DFT results

Cs2LiPuI6 in C2/m was studied in HSE06, where its calculated Eg equals 3.12 eV.
YCoRh2Ga4 in R-3m was studied in r²SCAN, where its average net Bader charge per Y atom equals 1.68 e, its average net Bader charge per Co atom equals -0.11 e, its average net Bader charge per Rh atom equals -1.04 e and its average net Bader charge per Ga atom equals 0.13 e.